Computed values

When an O atom (bonded to 1 In, 1 Ga and 1 Zn; 3.71 Å from the defect) at an O vacancy (charge +2; the missing O was bonded to 3 In; nearest metals In at 2.3 Å, In at 2.5 Å, In at 2.7 Å, In at 3.2 Å and Ga at 3.5 Å) in a-InGaZnO₄ (cooling rate 270 K/ps) is calculated with DFT-r2SCAN (remark: such values missed their lab check; a learned potential made the glass), the quadrupole coupling C_Q of ¹⁷O is 4.33 MHz and the field-gradient asymmetry η is 0.70.